rhombohedral Fe3CrSi4 (space group R3), temperature: 600 by Boltzmann equation in PET-OMat, on a structure that the potential relaxed and DFT didn't (remark: without scattering by electrons or spins; metallic, and in good metals electrons carry most of the heat; the lattice part leaves out scattering by electrons, so may be too high) => mean phonon thermal conductivity κ_ph at 600 K from the Peierls-Boltzmann equation with a learned interatomic potential 6.26 W m⁻¹ K⁻¹, MLIP-BTE lattice thermal conductivity κ_L in the best-conducting direction at 600 K 6.32 W m⁻¹ K⁻¹, lattice contribution to the thermal conductivity at 600 K, minimized over direction (Boltzmann equation, ML interatomic potential) 6.23 W m⁻¹ K⁻¹, κ_L,max/κ_L,min at 600 K (MLIP, BTE) 1.01, direction-averaged LTC in the isotopically pure limit at 600 K (MLP-based phonon BTE) 6.29 W m⁻¹ K⁻¹, a-axis lattice thermal conductivity at 600 K (BTE, machine-learned potential) 6.23 W m⁻¹ K⁻¹
andalusite (Al2SiO5), temperature: 600 by Boltzmann equation in PET-MAD, on a structure that the potential relaxed and DFT didn't => mean phonon thermal conductivity κ_ph at 600 K from the Peierls-Boltzmann equation with a learned interatomic potential 5.18 W m⁻¹ K⁻¹, MLIP-BTE lattice thermal conductivity κ_L in the best-conducting direction at 600 K 6.32 W m⁻¹ K⁻¹, lattice contribution to the thermal conductivity at 600 K, minimized over direction (Boltzmann equation, ML interatomic potential) 3.87 W m⁻¹ K⁻¹, κ_L,max/κ_L,min at 600 K (MLIP, BTE) 1.63, direction-averaged LTC in the isotopically pure limit at 600 K (MLP-based phonon BTE) 5.18 W m⁻¹ K⁻¹, avg. phonon linewidth/frequency (600 K, BTE, ML potential) 3.84 %